Simulation summary

Calculations on a Ga atom (bonded to 4 O; 3.73 Å from the defect) at an O vacancy with one H 2.0 Å away (charge -1; as H on metal; the missing O was bonded to 3 Ga; the metals nearest to the vacant site are Ga at 1.2 Å, Ga at 1.5 Å, Ga at 2.9 Å, Ga at 3.3 Å and Ga at 3.5 Å) in amorphous Ga-Zn mixed oxide with a molar Ga-to-Zn ratio of 5:1 with HSE06 on r²SCAN geometries (remark: such values missed their lab check; a learned potential made the glass; metals trap two of the electrons; includes a lasting rearrangement of the glass; the sign means little, as η is near 1) yield a quadrupole coupling C_Q of ⁷¹Ga of -8.5 MHz.

With r²SCAN+rVV10 on rescaled PBEsol geometries, we obtain for the surface step with line direction [010] on the (100) plane of cubic Co (space group Fm-3m) (unreconstructed, one layer high, from the vicinal (401) surface with terraces 6.9 Å wide) (remark: such dipoles came out smaller than the few measured ones) a step dipole moment per period (positive if it lowers the work function) of 0.094 D.

Calculations on C on Si's site with added H near the interface of nitrided SiO2 on the polar faces of 4H-SiC (3.2 Å into the 4H-SiC from interface 1, the Si face, (0001), of 4H-SiC against nitrided SiO2) with HSE06 (remark: one site in one model; the passivant doesn't stay bonded at the defect; this method missed its lab check) yield a transition level above valence band of 4H-SiC (+1/0) of 1.59 eV and a transition level above valence band of 4H-SiC (0/-1) of 1.98 eV.

Calculations on the Si–Mg complex (Si_In–Mg_In) in zinc blende InP (space group F-43m) (charge 0, Cs symmetry, local vibrational mode: the 7th highest of 12 found about its light atoms, mostly of atoms other than the defect's Si and Mg, in a phonon gap) with r2SCAN (remark: further local modes may be missing) yield a share of the mode's kinetic energy (on a P 2.32 Å from the defect's Si, the lower in share of 2 such) of 0.07 and a share of the mode's kinetic energy (on the defect's Mg) of 0.05.

With r2SCAN, we obtain for an O atom (bonded to 2 Ga and 1 Zn; 2.79 Å from the defect) at interstitial H (charge -1; as a hydroxyl; nearest metals Ga at 2.5 Å, Zn at 2.5 Å, Zn at 2.5 Å, Ga at 3.0 Å and Ga at 3.0 Å) in amorphous Ga-Zn mixed oxide with a molar Ga-to-Zn ratio of 2:1 (remark: such values missed their lab check; a learned potential made the glass; metals trap two of the electrons; includes a lasting rearrangement of the glass) a quadrupole coupling C_Q of ¹⁷O of 5.48 MHz and a field-gradient asymmetry η of 0.42.

Calculations on C replacing O (C_O) in baddeleyite (ZrO2) (on the O site with 4 Zr neighbours at a mean 2.21 Å, net spin 1 μB at charge -1 and 0 μB at charge -2) with HSE06 (remark: one charge is never the lowest (negative U); such barriers missed their lab check, and real ones can be far lower) yield a classical capture barrier from the configuration-coordinate curves (electron capture at charge -1) of 0.68 eV and a Marcus capture barrier (electron capture at charge -1) of 0.66 eV.

Calculations on Re_Ru substitutional defect in amorphous Ru50Zr50 (mean over sites) with r2SCAN (remark: a learned potential made the glass) yield a Bader charge of Re of -1.38 e, a Bader volume of Re of 23.2 Å³, a magnetic moment of Re of 0 μB and a distance from Re to its nearest atom of 2.61 Å.

With rev-vdW-DF2, we obtain for the band of the symmetric Mo-Cl stretch of Cl bonded to Mo (one mode per cell) at the reacting site after the step MoO2Cl2 → MoOCl2* + O* on clean Pt(111) (1.1 nm² cell) (remark: the product may have lower forms) a mean length of the stretching bonds of 2.280 Å.

With harmonic transition-state theory on RPBE//rev-vdW-DF2, we obtain for the reaction HCHO* → CH2* + O* on Ru(0001) precovered with 2.9 tmm per nm² (1.02 nm² cell, tmm: trimethylenemethane) (remark: any barrier to entering the layer is left out) a log10 of the reaction probability per collision from the gas (300 °C, if the layer doesn't block it) of -15.8.

With HSE06, we obtain for a Ge vacancy near the Al2O3/Ge(001) interface (4.7 Å into the Ge from interface 1, the upper (001) face of Ge against Al2O3, at a site bonded to 4 Ge) (remark: one site in one model) a net spin moment (charge state 0) of 0.00 μB and a shortest distance across the vacancy, Ge-Ge (charge state 0) of 3.19 Å.

Calculations on one impact of a neutral 50 eV Ar atom on chlorinated monoclinic HfO2(-111) bearing 2.3 terminal Cl/nm² and 6.9 μ-Cl/nm² (incident along the normal, on a line that passes 0.48 Å from Cl 1.1 Å above the top and 1.72 Å from Hf 0.6 Å below the top, slab at 0 K, depths below the host's highest atom, negative above it) with r²SCAN molecular dynamics (remark: one trajectory, not a mean) yield a kinetic energy of the slab (at 0.8 fs) of 0.00 eV, a kinetic energy of the slab (at 5 fs) of 0.00 eV, a kinetic energy of the slab (at 9.2 fs) of 0.01 eV, a kinetic energy of the slab (at 13.5 fs) of 0.35 eV, a kinetic energy of the slab (at 18.6 fs) of 7.88 eV and a kinetic energy of the slab (at 27.7 fs) of 32.85 eV.

With rev-vdW-DF2, we obtain for H2O adsorbed on the Mo(321) surface at an ethylbenzene precoverage of 1.2 nm⁻² (1.67 nm² cell, PhEt: ethylbenzene) a shortest bond from adsorbate O to surface Mo of 2.35 Å and a longest O-H bond length within the adsorbate of 1.00 Å.

With DD-RSH-CAM + a hydrogenic model with r²SCAN's band mass, we obtain for Ru replacing Sb (Ru_Sb) in monoclinic BiSbTe3 (space group P2/m) (an ordered alloy) (remark: an unsure finite-size correction; spin-orbit coupling matters here, and is left out; less sure for a partly filled d or f shell; this method missed its lab check) a transition level above valence band (0/-1) of 0.00 eV and a transition level below conduction band (0/-1) of 0.47 eV.

With PBEsol ΔSCF on r²SCAN+rVV10 geometries, we obtain for a C atom (in CH3; bonded to 3 H, and to Si of the surface) of reacted InMe3 (split into CH3In (on Ge and Si), CH3 (on Ge) and CH3 (on Si)) on bare Si0.5Ge0.5(100) in the p(2×2) buckled-dimer reconstruction (coverage 0.82 per nm²) (remark: not checked against measurements; one random arrangement of the alloy; other products may be lower) a core-level C 1s binding-energy shift (relative to C bonded to 3 H and In in gaseous InMe3) of -0.60 eV.

Calculations on the reaction Si2H6* → 2 SiH3* on Ni/Si-terminated NiSi(111) precovered with 1.7 CH2CHCH2 per nm² (1.16 nm² cell) with optB88-vdW//rev-vdW-DF2 (remark: the same calculation in rev-vdW-DF2 missed its lab check on clean surfaces' barriers; the saddle has no imaginary mode on a rigid slab; the surface itself rearranges; an earlier saddle may be higher; it binds differently on the clean surface) yield an energy of the transition state less that on the clean surface, both relative to the gas of -0.63 eV.

Calculations on Te on Si's site next to Te on Si's site in diamond cubic Si (space group Fd-3m) (charge +1, spin 1/2, about C3v symmetry, nucleus: Si with 4 Si at 2.35 to 2.36 Å, 5.73 Å from the atom with the most spin, mean of 6 alike) with r²SCAN on HSE06 geometries (remark: probably depends on the cell's size; the isotropic part lacks core polarization) yield an isotropic ²⁹Si hyperfine coupling a of -17.0 MHz and an axial ²⁹Si hyperfine coupling b (A∥ = a + 2b) of -0.35 MHz.

Calculations on HBr adsorbed on bare GaP(110) (coverage 0.80 per nm², reacted: split into Br (on Ga) and H (on P), 1 Br-H bond opened) with r²SCAN+rVV10 (remark: this method missed its lab check; other products may be lower) yield a reactive adsorption energy from the gas (negative if exothermic) of -1.74 eV.

With r²SCAN on HSE06 geometries, we obtain for the N–Ga complex (N_i–Ga_Al) in wurtzite AlN (charge +2, spin 1/2, about C1 symmetry, nucleus: Al with 4 N at 1.83 to 2.00 Å, 2.48 Å from the atom with the most spin) a quadrupole coupling eQVzz/h of ²⁷Al of 20.5 MHz and a net spin on the atom (in its Voronoi cell) of 0.020 electrons.

Calculations on a Zn atom (bonded to 4 O; 2.87 Å from the defect) at an O vacancy (charge +2; the missing O was bonded to 1 In and 3 Zn; nearest metals Zn at 2.4 Å, In at 2.4 Å, Zn at 2.5 Å, Zn at 2.7 Å and Zn at 2.9 Å) in amorphous In-Zn mixed oxide with a molar In-to-Zn ratio of 1:3 with HSE06 on r²SCAN geometries (remark: such values missed their lab check; a learned potential made the glass) yield a quadrupole coupling C_Q of ⁶⁷Zn of 31.3 MHz.

Calculations on bare 4H-SiC(11-20) with adsorbed WF6 (coverage 0.93 per nm², intact) with rev-vdW-DF2//r²SCAN+rVV10 (remark: the same calculation in r2SCAN+rVV10 missed its lab check; partly dissociated, with a bond stretched by over 18%; the gap nearly closes, so it's sensitive to the cell and method; at best metastable, as a reacted form is lower in r2SCAN+rVV10) yield an adsorption energy (negative if bound) of -2.43 eV.

With HISS, we obtain for a V_O–2H complex near the a-Al2O3/β-Ga2O3(-201) interface (3.3 Å into the β-Ga2O3 from interface 1) (remark: one site in one model; shallow levels aren't counted; the passivant doesn't stay bonded at the defect; includes a wider rearrangement of the stack; its depth differs with its charge) a stable charge with the Fermi level at the VBM of β-Ga2O3 of 4 e and a stable charge with the Fermi level at the CBM of β-Ga2O3 of 0.00 e.

Calculations on the band of the Mo-O stretch of O bonded to Mo (one mode per cell) at the reacting site after the step MoO2Cl2 → MoO2Cl* + Cl* on bare (010) surface of β-Ga2O3 (1.4 nm² cell) with rev-vdW-DF2 (remark: such values missed their lab check in r2SCAN+rVV10; other bonds also changed, which the equation doesn't show; the product may have lower forms) yield a harmonic wavenumber of 1003 cm-1.

Calculations on an O atom (in O2; bonded to O; accepting an H bond from N) of reacted O3 (split into H2NO (with NH2 from the slab, with no bond to the surface) and O2 (on Si)) on (101)-oriented α-cristobalite SiO2 with 4.9 × 10¹⁴ surface NH2 groups/cm² (coverage 0.61 per nm²) with r²SCAN ΔSCF on r²SCAN+rVV10 geometries (remark: not checked against measurements; one of several forms of this termination; the surface is metastable, as it has a lower form; other products may be lower) yield an initial-state part of the O 1s shift (relative to O bonded to 2 O in gaseous O3) of -7.45 eV.

Calculations on Si2H6 adsorbed on Ru/Si-terminated CsCl-type RuSi(110) precovered with 7.2 Cl per nm² (0.97 nm² cell) with r²SCAN+rVV10//rev-vdW-DF2 (remark: the same calculation in rev-vdW-DF2 missed its lab check on clean surfaces; the surface itself rearranges; the layer rearranges into a higher form than its reference, and a lower one may exist) yield an adsorption energy (negative if bound) of -1.86 eV.

With r²SCAN with HSE06 band edges, we obtain for Pt on B's site in Al7BN8 (space group Cm) (an ordered alloy) (remark: spin-orbit coupling matters here, and is left out; less sure for a partly filled d or f shell; the host's gap may be too narrow) a transition level above valence band (+2/+1) of 0.60 eV, a transition level below conduction band (+2/+1) of 4.48 eV, a transition level above valence band (+1/0) of 1.60 eV, a transition level below conduction band (+1/0) of 3.49 eV, a transition level above valence band (0/-1) of 2.47 eV and a transition level below conduction band (0/-1) of 2.61 eV.

With LC-ωPBE-D3(BJ)/SMD//B3LYP-D4, we obtain for the aqueous reaction in which F⁻ breaks the Ge-Ge bond of the Ge model cluster Ge(GeH3)(OH)2-GeH3 (6 further explicit waters, etchant at 1 mol/L, associative path) (remark: this method missed its lab check; the change with temperature is unreliable; ωB97M-V's barriers for Ge and SiGe are far above those from measured etch rates) a log10 of the Eyring rate per bond in s⁻¹ (80 °C, 1 mol/L of etchant) of -7.0.

Calculations on a near-interface P–H complex (P on the Si site) in SiO2/Si(001) (7.8 Å into the Si from interface 1) with HISS (remark: one site in one model; not checked against measurements) yield a binding energy (positive if bound) relative to a free H atom (charge +1 before and after) of 0.61 eV.

With r²SCAN+rVV10, we obtain for wurtzite-structure GaN with 8.33% of its cation sites occupied by In ((0001) film at +3% biaxial strain, one quasi-random Ga44In4N48 cell) a mean Bader charge of N of -1.65 e.

With r²SCAN on HSE06 geometries, we obtain for Al on C's site next to N on C's site in C (space group Fd-3m) (charge -1, spin 1/2, about Cs symmetry, nucleus: C with 4 C at 1.53 to 1.54 Å, 3.73 Å from the atom with the most spin, mean of 2 alike) (remark: in a test radical the isotropic part was over 25% off the all-electron value) an isotropic ¹³C hyperfine coupling a of 15.6 MHz and an axial ¹³C hyperfine coupling b (A∥ = a + 2b) of 1.22 MHz.

With rev-vdW-DF2, we obtain for the band of the antisymmetric W-O stretch of O bonded to Ga and W (mixed with the Ga-O stretch of O bonded to Ga and W; one mode per cell) at the reacting site after the step O-H* + O-WF5* → (O)2WF4* + HF (earlier: WF6 binds at O-H and loses F as HF) on amorphous InGaZnO4 surface model (OH coverage = 6.9 nm⁻²) (1.2 nm² cell) (remark: one small patch, and a learned potential made the glass; the product may have lower forms) a mean length of the stretching bonds of 1.827 Å.

Calculations on Na on Al's site in ScAl (space group Pm-3m) with r2SCAN (remark: not checked against measurements) yield a solution energy (against bulk Na and bulk Al) of 1.82 eV.

Calculations on an H atom (neighbours Zn at 1.64 Å (which has 3 O), Zn at 1.73 Å (4 O); nearest O at 2.61 and 2.74 Å) at an O vacancy holding one H (charge -1; as H on metal; the missing O was bonded to 2 In and 2 Zn; nearest metals In at 1.6 Å, In at 2.0 Å, Zn at 2.1 Å, Zn at 3.2 Å and Zn at 3.5 Å) in amorphous oxide with a metal composition of In:Ga:Zn = 5:1:3 with LAK on r²SCAN geometries (remark: such values missed their lab check, which had only other elements; a learned potential made the glass; metals trap two of the electrons, and in HSE06 such forms are almost never as stable as charge +1) yield a quadrupole coupling C_Q of ²H of 0.067 MHz and a field-gradient asymmetry η of 0.37.